Calculated properties

According to SCAN, RuRh2Al3 [P-3m1] (remark: doubtful: it includes the strain energy of another functional's geometry) has an E_mix (ref. RuAl and RhAl, both Pm-3m) of -67.38 meV per atom.